First-principles data

Within PET-MAD-S 1.6 (machine-learned potential), K3AlF6 (I4/mmm) is found to have a formation energy per atom of -3.37 eV/atom. Experiment gives K3AlF6 (I41/a) a formation enthalpy of -3.4804 eV/atom. Ru2CoNiAl4 (P4mm, No. 99) was studied in rVV10 (remark: doubtful: it includes the strain energy of another functional's geometry), where its formation energy per atom equals -0.62 eV/atom. Within SevenNet-l3i5 (machine-learned potential), RuB2 (Pmmn) is found to have a formation energy per atom of -0.29 eV/atom. Within PET-OMat-S (machine-learned potential), MgTiHgGa (Pmmm, No. 47) is found to have a formation energy per atom of -0.20 eV/atom. HfAuGeSi (P4/nmm, No. 129) was studied in LDA (remark: doubtful: it includes the strain energy of another functional's geometry), where its formation energy per atom equals -0.41 eV/atom. Within LDA, Sr2GaSiP (P21/m, No. 11) (remark: doubtful: it includes the strain energy of another functional's geometry) is found to have a formation energy per atom of -0.71 eV/atom. Within MACE-MPA-0 (machine-learned potential), Ca3Mn2CoRu3As6 (F222, No. 22) is found to have a formation energy per atom of -0.59 eV/atom. zinc-blende TiC (F-43m) was studied in r2SCAN, where its formation energy per atom equals -0.37 eV/atom. In experiments on TiC (Fm-3m), the formation enthalpy is -0.95618 eV/atom (298.15 K). PtIn3 (I4/mmm) was studied in PET-OMat-S (machine-learned potential), where its formation energy per atom equals -0.05 eV/atom. Within LDA, Pb3HgSSe3 (Cm, No. 8) (remark: doubtful: it includes the strain energy of another functional's geometry) is found to have a formation energy per atom of -0.39 eV/atom. Within PBEsol, ordered CaNiSi0.75Ge0.25 (R3, No. 146) is found to have a formation energy per atom of -0.57 eV/atom. LiCoFeO3 (C2, No. 5) was studied in r2SCAN, where its formation energy per atom equals -1.64 eV/atom. Within PBEsol, ZnSc3AsTe4 (P1, No. 1) is found to have a formation energy per atom of -0.72 eV/atom. Within PBEsol, Hg3SnSe2Br6 (C2/m) is found to have a formation energy per atom of -0.58 eV/atom. Within LDA, MoFeIr2 (Pmmm, No. 47) (remark: not the ground state; doubtful: it includes the strain energy of another functional's geometry) is found to have a formation energy per atom of -0.16 eV/atom. Within optB86b-vdW, CrRh2Sn (Fm-3m, No. 225) (remark: doubtful: it includes the strain energy of another functional's geometry) is found to have a formation energy per atom of -0.22 eV/atom. Within PBEsol, Zr3Pd4Sb2As2 (I-42m) is found to have a formation energy per atom of -0.73 eV/atom. ZrHf2GeO8 (Cm, No. 8) was studied in LDA (remark: doubtful: it includes the strain energy of another functional's geometry), where its formation energy per atom equals -3.31 eV/atom. Within OFR2, HfMo2Si2C5 (P3m1) is found to have a formation energy per atom of 0.03 eV/atom. Within rVV10, C38H52N2Te2 (P-1) (remark: doubtful: the cell isn't fully relaxed) is found to have a formation energy per atom of -0.13 eV/atom. Within TM, CrFePt2 (C2/m, No. 12) (remark: doubtful: it includes the strain energy of another functional's geometry) is found to have a formation energy per atom of -0.13 eV/atom. Hf5Ga6 (Cmmm) was studied in r2SCAN, where its formation energy per atom equals -0.54 eV/atom. Sc4NO3 (Pm-3m, No. 221) was studied in r2SCAN, where its formation energy per atom equals -2.96 eV/atom. KGeP (P63mc, No. 186) was studied in PET-MAD-S 1.6 (machine-learned potential), where its formation energy per atom equals -0.40 eV/atom.